At the ωB97M-V/SMD//B3LYP-D4 level, the intermediate in the aqueous cleavage of the Hf-O bond of Hf(OH)3-OZr(OH)3 (a cluster model of doped or mixed HfO2) by HF (3 further explicit waters, etchant at 1 mol/L, a path on which the metal first binds the new group; at this point: with the bond whole and a new group other than water on the metal) shows a WBI of the Hf–O bond to the leaving group of 0.45, an intrinsic atomic orbital (IAO) charge on the Hf center of 1.73 e, an IAO charge on the leaving O of -0.83 e and a Wiberg bond index of the newly formed Hf–F bond of 0.61.

At the ωB97M-V/SMD//B3LYP-D4 level, the transition state in the aqueous cleavage of the Hf-O bond of Hf(OH)3-OHf(OH)3 (a cluster model of HfO2) by OH⁻ (no further explicit waters, etchant at 1 mol/L, hydrolysis; at this point: Hf-O breaks) shows a WBI of the Hf–O bond to the leaving group of 0.08, an intrinsic atomic orbital (IAO) charge on the Hf center of 1.81 e and an IAO charge on the leaving O of -0.96 e.

According to ωB97M-V/SMD//B3LYP-D4, the second transition state in the aqueous cleavage of the Hf-O bond of Hf(OH)3-OZr(OH)3 (a cluster model of doped or mixed HfO2) by H2O2 (keeping its O-O bond) (3 further explicit waters, etchant at 1 mol/L, a path on which the metal first binds the new group; at this point: H transfer) has a WBI of the Hf–O bond to the leaving group of 0.46, an intrinsic atomic orbital (IAO) charge on the Hf center of 1.73 e and an IAO charge on the leaving O of -0.82 e.

According to ωB97M-V/SMD//B3LYP-D4, the first transition state in the aqueous cleavage of the Hf-O bond of Hf(OH)3-OAl(OH)2(H2O) (a cluster model of doped or mixed HfO2) by H2O2 (keeping its O-O bond) (3 further explicit waters, etchant at 1 mol/L, a path on which the metal first binds the new group; at this point: Hf-O forms) has a WBI of the Hf–O bond to the leaving group of 0.45, an intrinsic atomic orbital (IAO) charge on the Hf center of 1.83 e, an IAO charge on the leaving O of -0.87 e and a Wiberg bond order of the Hf–O bond being formed of 0.03.

According to ωB97M-V/SMD//B3LYP-D4, the third intermediate in the aqueous cleavage of the Hf-O bond of Hf(OH)3-OZr(OH)3 (a cluster model of doped or mixed HfO2) by H2O2 (keeping its O-O bond) (3 further explicit waters, etchant at 1 mol/L, a path on which the metal first binds the new group; at this point: with the bond whole and a new group other than water on the metal) has a WBI of the Hf–O bond to the leaving group of 0.47, an intrinsic atomic orbital (IAO) charge on the Hf center of 1.68 e and an IAO charge on the leaving O of -0.83 e.

At the ωB97M-V/SMD//B3LYP-D4 level, the fourth transition state in the aqueous cleavage of the Hf-O bond of Hf(OH)3-OTi(OH)3 (a cluster model of doped or mixed HfO2) by HF2⁻ (3 further explicit waters, etchant at 1 mol/L, a path on which the metal first binds the new group; at this point: Hf-O breaks) shows a WBI of the Hf–O bond to the leaving group of 0.05, an intrinsic atomic orbital (IAO) charge on the Hf center of 1.83 e and an IAO charge on the leaving O of -0.78 e.

At the ωB97M-V/SMD//B3LYP-D4 level, the fourth transition state in the aqueous cleavage of the Hf-O bond of Hf(OH)3-OHf(OH)3 (a cluster model of HfO2) by H2PO4⁻ (3 further explicit waters, etchant at 1 mol/L, a path on which the metal first binds the new group; at this point: Hf-O breaks) shows a WBI of the Hf–O bond to the leaving group of 0.05, an intrinsic atomic orbital (IAO) charge on the Hf center of 1.78 e and an IAO charge on the leaving O of -0.85 e.

At the ωB97M-V/SMD//B3LYP-D4 level, the second transition state in the aqueous cleavage of the Hf-O bond of Hf(OH)3-OZr(OH)3 (a cluster model of doped or mixed HfO2) by HCl (3 further explicit waters, etchant at 1 mol/L, its parts already together, a path on which the metal first binds the new group; at this point: Hf-O breaks) shows a WBI of the Hf–O bond to the leaving group of 0.05, an intrinsic atomic orbital (IAO) charge on the Hf center of 1.66 e and an IAO charge on the leaving O of -0.86 e.